Crystal  Theory  Remark  Result
Rh(CH₂CHCH₂)₂(ads) → Rh(CH₂CHCH₂)(CH₂CHCH)(ads) + H(ads) on the Rh(211) surface  harmonic transition-state theory on r²SCAN+rVV10//rev-vdW-DF2  the same calculation in rev-vdW-DF2 missed its lab check on barriers; the slab's lower magnetic state isn't used  log10 of the forward rate coefficient in s⁻¹ at 200 °C 8.0; log10 of the forward rate coefficient in s⁻¹ at 300 °C 9.0; log10 of the forward rate coefficient in s⁻¹ at 400 °C 9.7; log10 of the reverse rate coefficient in s⁻¹ per surface site at 300 °C, for unit coverages of the reacting species 4.6
the reaction SiH4* + Br* → SiH3* + HBr* on Si-terminated ZrSi2(021) (axes c < a < b)  harmonic transition-state theory on rev-vdW-DF2  this method missed its lab check on barriers; a lower path, on which other bonds change too, may exist  log10 of the site-normalized forward rate constant in s⁻¹ at unit coverages, 200 °C -5.3; log10 of the site-normalized forward rate constant in s⁻¹ at unit coverages, 300 °C -2.1; log10 of the site-normalized forward rate constant in s⁻¹ at unit coverages, 400 °C 0.2; log10 of the reverse rate coefficient in s⁻¹ per surface site at 300 °C, for unit coverages of the reacting species 3.9
decomposition of the BH adsorbate to B and H adatoms on cobalt (0001)  harmonic transition-state theory on RPBE//rev-vdW-DF2  -  log10 of the forward rate coefficient in s⁻¹ at 200 °C 4.8; log10 of the forward rate coefficient in s⁻¹ at 300 °C 6.3; log10 of the forward rate coefficient in s⁻¹ at 400 °C 7.3; log10 of the reverse rate coefficient in s⁻¹ per surface site at 300 °C, for unit coverages of the reacting species 10.2
CH₃NH(ads) → CH₃N(ads) + H(ads) on the Mo(321) surface  harmonic transition-state theory on optB88-vdW//rev-vdW-DF2  the same calculation in rev-vdW-DF2 missed its lab check on barriers  log10 of the forward rate coefficient in s⁻¹ at 200 °C 3.9; log10 of the forward rate coefficient in s⁻¹ at 300 °C 5.5; log10 of the forward rate coefficient in s⁻¹ at 400 °C 6.6; log10 of the reverse rate coefficient in s⁻¹ per surface site at 300 °C, for unit coverages of the reacting species -0.2